Simulation summary

Ba2HoTaO6 [I4/m] | DD-RSH-CAM | theoretical gap between the highest occupied and lowest unoccupied levels 6.106 eV | maximum local spin moment 3.986 Bohr magnetons
rutile SnO2 [P42/mnm], Na substituting for Sn, 25% Na | r2SCAN | unit cell dimension a 4.839 angstrom | c 3.294 angstrom | doped-site bond distance d$_{avg}$, averaged over the 6 nearest neighbours 2.242 angstrom | relative change in volume per atom 6.333 %
(110) C1 Cd1 N2 surface [I$\bar{4}$2d, tetragonal], 3.4-Å-thick slab | HSE06 | electron affinity χ 2.42 eV
WMoSeTe3, S substituting for Te (site 1 of 3) in a sheet, 1 in 18 | HSE06 (remark: doubtful) | electron affinity χ 3.78 eV
SrCa3Zn8 [Cm] | PBEsol | density of electronic states g(E) within roughly 0.4 eV on either side of the Fermi level 0.539 states/eV per atom
Mn3 N1 Pt1 [P$\bar{4}$m2, tetragonal], neutral Mn monovacancy (V$_{Mn}$) (site 1 of 2), 40 atoms/cell | r²SCAN+rVV10 | density of electronic states g(E) within roughly 0.4 eV on either side of the Fermi level 0.418 states/eV per atom | spin polarisation in the vicinity of the Fermi level -0.64 % | total spin magnetic moment of the cell 5.25 Bohr magnetons | maximum local spin moment 3.493 Bohr magnetons
(100) Cd5 S4 Te1 surface [I$\bar{4}$m2, tetragonal], 8.5-Å-thick slab | TM | theoretical minimum direct band gap 1.154 eV; vs measured: CdS0.8Te0.2 (alloy, wurtzite, P63mc): optical gap = 2.0 eV (film, direct allowed transition, optical transmission)
Hf3 Se7 Te1 Zr1 [P3m1, trigonal], neutral Se monovacancy (V$_{Se}$) (site 5 of 7), 36 atoms/cell | HSE06+D3(BJ) | density of electronic states g(E) within roughly 0.4 eV on either side of the Fermi level 0.249 states/eV per atom